Within DFT-r2SCAN, SrMgIn6 (Amm2) is found to have a Vzz(Sr) of 1.51 ×10²¹ V/m², an EFG asymmetry (Sr) of 0.97, an absolute value of the nuclear quadrupole coupling constant of strontium of 11.1 MHz, a max. NQR freq. (Sr) of 1.70 MHz, a Vzz(Mg) of -0.96 ×10²¹ V/m² and an EFG asymmetry (Mg) of 0.75.

Within DFT-r2SCAN, Ni5Al2 (Cccm) is found to have a real part of the dielectric function at 633 nm of -9.8 and an imaginary part of the dielectric constant at a wavelength of 633 nm of 20.